With r2SCAN+rVV10, we obtain for dicarbonyl(cyclopentadienyl)(ethyl)ruthenium adsorbed on OH-terminated amorphous TiO2 (4.1 OH nm⁻²) (1.46 nm² periodic slab model) (remark: one patch of a glass that a learned potential made) a closest approach of the molecule's C to any surface H atom of 2.35 Å and a total Bader charge of the adsorbed molecule of 0.02 e. Calculations on dimethylbis(methylcyclopentadienyl)hafnium adsorbed on amorphous WO3 with 4.1 OH per nm² (a model of tungsten's native oxide) (1.46 nm² cell) with r2SCAN+rVV10 (remark: one patch of a glass that a learned potential made) yield a closest approach of the molecule's C to any surface H atom of 2.30 Å and a total Bader charge of the adsorbed molecule of 0.08 e. Calculations on tricarbonyl(trimethylenemethane)ruthenium adsorbed on a full inhibitor layer of butylamine (bound by BuNH2 → C4H11N*; 1.7 per nm²), less one molecule per cell, on amorphous Si3N4, surface groups: 4.3 NH2/nm² + 4.3 NH/nm² (1.16 nm² periodic slab model) with r2SCAN+rVV10 (remark: one patch of a glass that a learned potential made; the slab has a lower form) yield a closest approach of the molecule's C to any surface H atom of 2.43 Å, a height of the precursor Ru atom above the topmost heavy atom of the undisturbed layer of -0.2 Å and a total Bader charge of the adsorbed molecule of -0.01 e.